Calculations on Hf on In's site in zinc-blende InP [F-43m] with HSE06 + a hydrogenic model with r²SCAN's band mass (remark: spin-orbit coupling matters here, and is left out; less sure for a partly filled d or f shell; this method missed its lab check) yield a (+/0) charge transition level above the VBM of 1.42 eV and a (+/0) charge transition level below the CBM of 0.00 eV.
With rev-vdW-DF2, we obtain for N_int inside the layer in free-standing WSi2N4 monolayer (remark: the same atoms are lower as another defect; an unsure charge correction; such values missed their lab check) a (−/2−) charge transition level above the VBM of 2.62 eV, a (−/2−) charge transition level below the CBM of -0.55 eV and an ε(-1/-2) − E_vac of -2.72 eV.
Calculations on the O-O pair (O(i)–O(i)) in polar orthorhombic hafnium(IV) oxide [No. 29] (lowest-energy configuration for each charge state) with DFT-HSE06 (remark: not checked against measurements) yield a (0/2−) charge transition level above the VBM of 2.28 eV, a rate of change with pressure of E_T − E_V for the (0/-2) level of 4 meV/GPa and a linear pressure coefficient of E_CBM − ε(0/-2) of 5 meV/GPa.
With DD-r²SCAN, we obtain for a W-for-Zr substitution (WZr) in m-zirconium(IV) oxide (N↑ − N↓ equivalent to 0 μB at q = +2 and 1 μB at q = +1) a (2+/+) charge transition level above the VBM of 3.23 eV and a (2+/+) charge transition level below the CBM of 2.78 eV.
With r²SCAN+rVV10 + SOC, we obtain for an adsorbed gold atom on freestanding single-layer MoS2 (2H phase) under a biaxial tensile strain of 4% (remark: such values missed their lab check) a (+/0) charge transition level above the VBM of 0.20 eV, a (+/0) charge transition level below the CBM of 0.67 eV and an ε(+1/0) − E_vac of -5.70 eV.
With DD-r²SCAN, we obtain for B on Si's site next to a vacancy of Si in zinc-blende SiGe [F-43m] (an ordered alloy, in its lowest form at each charge) (remark: the spin is unsure; the pair may not be bound; not checked against measurements) a (−/2−) charge transition level above the VBM of 0.77 eV, a rate of change with pressure of E_T − E_V for the (-1/-2) level of -10 meV/GPa and a linear pressure coefficient of E_CBM − ε(-1/-2) of -7 meV/GPa.
Calculations on S on O's site in free-standing monolayer SnO with rev-vdW-DF2 (remark: the same atoms are lower as another defect; such values missed their lab check) yield a (2+/+) charge transition level above the VBM of -0.87 eV, a (2+/+) charge transition level below the CBM of 3.91 eV and an ε(+2/+1) − E_vac of -6.45 eV.
Calculations on interstitial oxygen in amorphous indium zinc oxide (In:Zn = 5:1) (at a site where it relaxes in charge state 0 to a peroxide ion, with O–In bonds of 2.12 and 2.19 Å on one O and 2.18 and 2.42 Å on the other) with DFT-HSE06 (remark: a learned potential made the glass; not checked against measurements, and a related check on crystals missed; one site in one model) yield a (0/2−) charge transition level above the VBM of 1.75 eV.
Calculations on a B interstitial (B(i)) in 4H-carborundum (spin-polarized, total moment 0 μB at charge state +3 and 1 μB at charge state +2, not the lowest-energy structure but a metastable one at charge state +3) with DFT-HSE06 yield a (3+/2+) charge transition level above the VBM of 0.78 eV and a (3+/2+) charge transition level below the CBM of 2.36 eV.
With DFT-HSE06, we obtain for interstitial O in a-InGaZnO4 cooled at a rate of 270 K ps⁻¹ (at a site where it rests at charge 0 as a peroxide ion, with O bonded to Zn at 2.00 Å, In at 2.09 Å, and O bonded to In at 2.12 Å, Zn at 2.27 Å, Zn at 2.32 Å) (remark: a learned potential made the glass; not checked against measurements, and a related check on crystals missed; one site in one model; includes a lasting rearrangement of the glass) a (0/2−) charge transition level above the VBM of 1.15 eV.
Calculations on Te_S point defect in suspended monolayer 1T-HfS2 with DFT-HSE06 (remark: one charge is never the lowest in HSE06 (negative U); such values missed their lab check) yield a (2+/+) charge transition level above the VBM of 0.19 eV, a (2+/+) charge transition level below the CBM of 1.99 eV and an ε(+2/+1) − E_vac of -6.86 eV.
With r²SCAN+rVV10, we obtain for Cl replacing one S atom in isolated 1L puckered SnS (remark: such values missed their lab check) a (+/−) charge transition level above the VBM of 1.57 eV, a (+/−) charge transition level below the CBM of 0.30 eV and an ε(+1/-1) − E_vac of -3.38 eV.